Computed values

restructured a-Ta₂O₅ with OH groups after adsorption of 6.3 HF molecules per nm², removal of one surface atom as H2O(g), lateral cell area of 1.27 nm² | HSE06//r²SCAN+rVV10 (remark: not checked against measurements; a rebuilt layer, which a real surface needn't reach; an upper bound; one patch of a glass that a learned potential made) | energy cost of removal at the easiest site found, with any ligands abstracted from the surface: 0.67 eV
BN in F-43m, Lomer edge dislocation, Burgers vector 1/2⟨110⟩, line along ⟨110⟩, glide plane (001), lowest core structure found, dipole array with cores 11 Å apart | dielectric-dependent r²SCAN hybrid on r²SCAN geometries (remark: not checked against measurements; the crystal between the cell's cores is strongly sheared) | total dislocation energy per unit length, core plus elastic, averaged over the B and N cores: 3.748 eV/Å
pristine Cu(111), reaction HfCp(NMe2)3 → C11H22HfN3* + H* (by C-H scission; HfCp(NMe2)3 = (cyclopentadienyl)tris(dimethylamido)hafnium) at a full inhibitor layer of butyl(dimethylamino)dimethylsilane (bound by SiMe2(nBu)(NMe2) → SiC8H20N* + ½ H2; 1.3 per nm²), lateral cell area: 1.48 nm² | rev-vdW-DF2//r²SCAN+rVV10 (remark: not checked against measurements; a product has no bond to the surface, and might desorb) | adsorbed-product state energy with respect to the isolated reactants: 0.50 eV
formation of Al(N(CH₃)₂)3F* and RuF₄* from Al(N(CH₃)₂)3* and RuF₅* on the Al termination of RuAl(100) | rev-vdW-DF2 (remark: the saddle has no imaginary mode on a rigid slab; further bonds break past the saddle) | ruthenium-fluorine distance in the activated complex (bond being broken): 2.23 angstrom | aluminum-fluorine distance in the activated complex (bond being formed): 2.09 angstrom | transition-state net Bader charge of the adsorbate: -3.59 e | zero-point energy correction to the forward activation energy: 0.01 eV
β-Si₃N₄(0001) surface terminated with 6.0 OH nm⁻² and 6.0 NH nm⁻², reaction OH* + BuSH → SBu* + H2O (BuSH = butanethiol), surface cell area 1.50 nm², p = 10 Pa | transition-state theory on ωB97M-V//r²SCAN+rVV10 (remark: r2SCAN+rVV10 missed its lab check on sticking probabilities; the slab has a lower form) | E_a(from adsorbed state, 250 °C) in the Arrhenius rate law: 2.58 eV | log k (base 10, k in s⁻¹) for the surface reaction from the adsorbed state at 250 °C: -13.8 | log10 of the backward rate constant (s⁻¹) at 250 °C: -3.7 | decadic logarithm of the reaction probability per incident molecule at 250 °C: -25.7
a-SiO₂ with 4.1 surface OH sites per nm², band of the umbrella of CH3 bonded to Si (2 modes per cell) at the reacting site after the step O-H* + SiMe3Cl → O-SiMe2Cl* + CH4, lateral cell size 1.5 nm² | r²SCAN+rVV10 (remark: such values missed their lab check in r2SCAN+rVV10; one small patch, and a learned potential made the glass; the product may have lower forms) | harmonic frequency ω of the band's lowest-frequency mode: 1276 cm⁻¹ | max. harmonic freq. in the band: 1280 cm⁻¹
SiMe3Cl adsorbed on bare Pt(111), coverage 0.94 per nm², intact | r²SCAN+rVV10 (remark: at best metastable, as a reacted form is lower in r2SCAN+rVV10) | shortest Cl_ads–Pt_surf bond distance: 2.60 angstrom | largest Si-Cl bond length change upon adsorption: 0.054 angstrom
P21/c monoclinic ZrO₂ with 12.5% Al and 6.25% Si cation-site substitution and 3.12% compensating O-site vacancies, fully relaxed, single Zr₂₆Al₄Si₂O₆₂ SQS | r²SCAN+rVV10 | mean Z* of Al: 3.28 e | mean Z* of Zr: 5.16 e | mean Z* of Si: 4.09 e | mean Z* of O: -2.51 e